DFT results

Q: What does r2SCAN, at 0 K, by one route give for TlNbTeO₆ (space group Ima2)?
A: The spontaneous polarization is 26.6 μC/cm2.

Task: estimate the r2SCAN+rVV10, at 0 K, by one route result for the potassium thallium gadolinium iodide K₂TlGdI₆ (space group C2).
Answer: spontaneous polarization 4.9 μC/cm2

Q: What does r2SCAN, at 0 K, by one route give for AgCd2BS4 (space group Pmn21)?
A: The spontaneous polarization is 63.7 μC/cm2.